First-principles data

Within rev-vdW-DF2//r2SCAN+rVV10, SiHMe3 adsorbed on amorphous Si3N4 with 4.3 NH2 and 4.3 NH per nm² (coverage 0.86 per nm², reacted: split into SiC3H9 (on N) and H (on Si), 1 Si-H bond opened) (remark: not checked against measurements; one small patch, and a learned potential made the glass; the surface is metastable, as it has a lower form; other products may be lower) is found to have a reactive adsorption energy E_ads vs. gas-phase adsorbate (more negative = stronger binding) of -0.63 eV.

Within rev-vdW-DF2//r2SCAN+rVV10, HfCl4 adsorbed on zinc-blende ZnS(110), with one H2S for each top Zn, a third of them split into SH and H (coverage 0.82 per nm², reacted: HfSH2Cl4 (with H2S from the surface, on S and Zn)) (remark: not checked against measurements; other products may be lower) is found to have a reactive adsorption energy E_ads vs. gas-phase adsorbate (more negative = stronger binding) of -1.01 eV.

the AsH3 adsorption complex on clean Ru(0001) (coverage 0.99 per nm², reacted: split into As (on Ru) and 3 × H (on Ru), 3 As-H bonds opened) was studied in vdW-DF2 (remark: the same calculation in r2SCAN+rVV10 missed its lab check; other products may be lower), where its reactive adsorption energy E_ads vs. gas-phase adsorbate (more negative = stronger binding) equals -3.01 eV.

AlEt3 adsorbed on bare Pt(111) (coverage 0.94 per nm², reacted: split into AlC2H5 (on Pt) and 2 × C2H5 (on Pt), 2 Al-C bonds opened) was studied in rev-vdW-DF2 (remark: the same calculation in r2SCAN+rVV10 missed its lab check; counts from the monomer, though the vapour can be largely dimers; other products may be lower), where its reactive adsorption energy E_ads vs. gas-phase adsorbate (more negative = stronger binding) equals -4.07 eV.

Within ωB97M-V//r2SCAN+rVV10, Si2H6/freestanding 1L-MoS2 with V_S in the top S plane at a concentration of 1 per 16 sites of that plane (coverage 0.72 per nm², reacted: split into SiH2 (on Mo) and SiH4 (unbound), 1 Si-H and 1 Si-Si bonds opened and 1 Si-H bond formed) (remark: not checked against measurements; other products may be lower) is found to have a reactive adsorption energy E_ads vs. gas-phase adsorbate (more negative = stronger binding) of -1.97 eV.

F2 on Mo(110) precovered with 0.5 ML O in threefold hollow sites, (2×1) cell (coverage 0.89 per nm², reacted: split into 2 × F (on Mo), 1 F-F bond opened) was studied in r2SCAN+rVV10 (remark: not checked against measurements), where its reactive adsorption energy E_ads vs. gas-phase adsorbate (more negative = stronger binding) equals -8.21 eV.

CO/Si(100)-(2×1)-F (one F bonded to each dimer atom) (coverage 0.85 per nm², reacted: its C on 2 Si, inserted into a surface bond, and in the surface 1 Si-Si bond opened) was studied in RPBE-D3//r2SCAN+rVV10 (remark: not checked against measurements; other products may be lower), where its reactive adsorption energy E_ads vs. gas-phase adsorbate (more negative = stronger binding) equals -0.26 eV.

hydroxylated wurtzite ZnO(10-10) with 3.0 terminal OH, 3.0 bridging OH and 3.0 H2O per nm², with XeF2 adsorbed (coverage 0.75 per nm², reacted: split into Xe (unbound) and 2 × F (on Zn), 2 Xe-F bonds opened) was studied in ωB97M-V//r2SCAN+rVV10 (remark: not checked against measurements; other products may be lower), where its reactive adsorption energy E_ads vs. gas-phase adsorbate (more negative = stronger binding) equals -2.16 eV.

Si(OEt)4 adsorbed on bare anatase TiO2(101) (coverage 0.52 per nm², reacted: split into SiC6H15O3 (on O and Ti) and C2H5O (on Ti), 1 Si-O bond opened) was studied in ωB97M-V//r2SCAN+rVV10 (remark: not checked against measurements; other products may be lower), where its reactive adsorption energy E_ads vs. gas-phase adsorbate (more negative = stronger binding) equals -2.34 eV.

Within ωB97M-V//r2SCAN+rVV10, XeF2 adsorbed on hydroxylated monoclinic HfO2(-111), with 2.3 terminal OH and 2.3 bridging OH per nm² (coverage 0.76 per nm², reacted: split into Xe (on Hf) and 2 × F (on Hf), 2 Xe-F bonds opened) (remark: not checked against measurements; other products may be lower) is found to have a reactive adsorption energy E_ads vs. gas-phase adsorbate (more negative = stronger binding) of -3.75 eV.

Within vdW-DF2, the ClF3 adsorption complex on clean Co(0001) (coverage 1.19 per nm², reacted: split into Cl (on Co) and 3 × F (on Co), 3 Cl-F bonds opened) (remark: the same calculation in r2SCAN+rVV10 missed its lab check) is found to have a reactive adsorption energy E_ads vs. gas-phase adsorbate (more negative = stronger binding) of -9.60 eV.

O2 adsorbed on an α-cristobalite SiO2(101) slab carrying 4.9 Si-CH3 per nm² (coverage 0.61 per nm², reacted: CH3O2 (with CH3 from the surface, on Si)) was studied in HSE06-D3//r2SCAN+rVV10 (remark: not checked against measurements; other products may be lower), where its reactive adsorption energy E_ads vs. gas-phase adsorbate (more negative = stronger binding) equals -1.56 eV.